Calculated properties

the reaction Ir(cod)Cp(g) + 7/6 HCHO(g) → Ir(s) + 17/6 CpH(g) + 7/6 H2O(g), cod: 1,5-cyclooctadiene
functional: optB88-vdW//rev-vdW-DF2
remark: this method missed its lab check, putting depositions too far uphill
reaction energy without zero-point or thermal corrections: -0.04 eV
Gibbs free energy of reaction at 200 °C and 1 bar partial pressure of each gas: -1.77 eV
Gibbs free energy of reaction at 300 °C and 1 bar partial pressure of each gas: -2.10 eV
Gibbs free energy of reaction at 400 °C and 1 bar partial pressure of each gas: -2.43 eV

dissociation of CH3C* into CH3* and C* on Ni-terminated δ-Ni2Si(100) (lattice parameters b < a < c)
functional: rev-vdW-DF2
remark: not checked against measurements
energy change of the surface reaction, each species adsorbed on its own: 0.74 eV

MgCp2 adsorbed on bare Cu(111), coverage 1.14 per nm², intact
functional: r²SCAN+rVV10
remark: partly dissociated, with a bond stretched by over 18%; at best metastable, as a reacted form is lower in r2SCAN+rVV10
length of the shortest adsorbate-to-surface Mg-Cu bond: 2.59 Å
length of the shortest adsorbate-to-surface C-Cu bond: 2.27 Å
largest change in Mg-C bond length on adsorption: 1.266 Å
largest change in C–C bond distance upon adsorption: -0.019 Å

first transition state in the aqueous cleavage of the Si-Br bond of Si(SiH3)3-Br (a cluster model of silicon after a halogen's etch) by H3PO4, 3 further explicit waters, etchant at 1 mol/L, associative path; at this point: Si-O forms
functional: ωB97M-V/SMD//B3LYP-D4
Wiberg bond index of the Si–Br bond to the leaving group: 0.60
net atomic charge of the silicon centre from intrinsic atomic orbitals: 0.22 e
IAO partial charge of the leaving bromine atom: -0.51 e
Si-O Wiberg bond order (forming bond): 0.21